Calculated properties

crystal	space group	system	theory	remark	result
Mo2Cr3Fe	R-3m, No. 166	at 12 GPa	DFT-LDA	-	DOS within ~0.2 eV of EF 1.350 states/eV per atom
LaYPdZn	Amm2, No. 38	-	DFT (PBEsol)	-	atomic volume 24 Å³ per atom
LiRh2Mg	Fm-3m, No. 225	-	r2SCAN meta-GGA	-	ρ 7.216 g/cm^3; mean distance to the closest neighbouring atom 2.607 Å; length of lattice vector a 6.020 Å; mean bond length between the Mg site and its 8 nearest neighbours 2.607 Å
MgSn8	I4/mmm	on the lattice of MgIn8	DFT (PBEsol)	-	lowest zone-center optical phonon frequency (negative if imaginary) 21.02 cm-1
Mg3Mn2HgTe6	P3m1	-	r2SCAN meta-GGA	not the ground state	atomic volume 34 Å³ per atom
ScAl4P3Se3	Pmm2, No. 25	-	DFT (PBEsol)	-	vt (polycrystal) 2.384 km/s; Debye characteristic temperature from elastic data 278.5 K
Pd3HgO6	Cmmm, No. 65	-	PBEsol+DMFT	-	calculated electronic band gap 0.4 eV
Ca3MgO4	Cmmm	+0.8% uniaxial strain along [001]	rigid-ion Morse (force field)	-	atomic volume 13 Å³ per atom
Cs2LiTlCl6	Fm-3m, No. 225	+1% biaxial strain in the (001) plane	AM05	-	elastic strain energy 0.344 meV per atom; avg. in-plane stress (+ = tension) 0.216 GPa
monoclinic GaTe	-	+1.5% uniaxial strain along [010]	r²SCAN+D3(BJ)	-	d_max from Te to its first coordination shell 2.689 Å; mean transverse strain ε_trans -0.455 %
YCu2Zn3	P6/mmm	-	HISS	-	DOS within ~0.2 eV of EF 0.360 states/eV per atom
Hg2SSe	P3m1, No. 156	-	DFT (PBEsol)	doubtful	average lattice thermal conductivity at 300 K 0.888 W/mK; κL (⊥ c, 300 K) 0.850 W/mK; lattice thermal conductivity in the c direction at 300 K 0.962 W/mK; mean phonon thermal conductivity κph at 300 K, excluding phonon-isotope scattering 0.890 W/mK
Bi2TaNbO8	P2	-	SevenNet-0+D3(BJ) (machine-learned potential)	-	atomic volume 14 Å³ per atom
TiWSi2C4	P3m1, No. 156	-	DFT (PBEsol)	-	lowest zone-center optical phonon frequency (negative if imaginary) 76.43 cm-1
Tl2AsPF8	C2, No. 5	-	rev-vdW-DF2	doubtful: it includes the strain energy of another functional's geometry	formation energy from the elements -2.1 eV atom⁻¹
MgAl3	Pm-3m, No. 221	on the lattice of MgGa3	r2SCAN meta-GGA	-	electron-phonon coupling parameter 0.435; electron mean free path at 300 K 17.15 nm
SrPbO3	C2/m, No. 12	-	r2SCAN meta-GGA	-	total (electronic + ionic) dielectric constant 13
Ge5SnS5Te	P3m1, No. 156	-	r²SCAN+rVV10	doubtful: it relaxed to a cell whose proportions differ from the given one's by over 8%	lowest zone-center optical phonon frequency (negative if imaginary) 16.25 cm-1
CoAg3C6P6	P-31m, No. 162	-	HSE06 hybrid DFT	-	calculated Eg (direct) 2.539 eV
LiTaIrIn	F-43m, No. 216	-	DFT (PBEsol)	-	lowest zone-center optical phonon frequency (negative if imaginary) 148.8 cm-1; mean electronic dielectric constant ε∞ 20.84; long-wavelength refractive index n∞ averaged over polarisation directions 4.565; Δn (ne − no) 0.000
BeAl2SiAs4	I-42m, No. 121	-	r2SCAN meta-GGA	-	lowest zone-center optical phonon frequency (negative if imaginary) 116.0 cm-1; mean electronic dielectric constant ε∞ 8.941; long-wavelength refractive index n∞ averaged over polarisation directions 2.990
Ag3Al2GaSe6	P31m	-	HSE06 hybrid DFT	-	calculated electronic band gap 1.4 eV
InGa3P4	P3m1	-2.4% biaxial strain in the (10-10) plane	DFT (PBEsol)	-	elastic strain energy 13.38 meV per atom; avg. in-plane stress (+ = tension) -4.279 GPa
ScHfN	P-6m2, No. 187	-	DFT (PBEsol)	-	basal-plane resistivity scaling figure of merit (ρ0λ) 25.36 10⁻¹⁶ Ω m²; ρλ along the c-axis 36.41 10⁻¹⁶ Ω m²; Hill-averaged Poisson ratio 0.251; speed of sound (longitudinal, polycrystalline) 5.305 km/s; vt (polycrystal) 3.060 km/s; Debye characteristic temperature from elastic data 409.6 K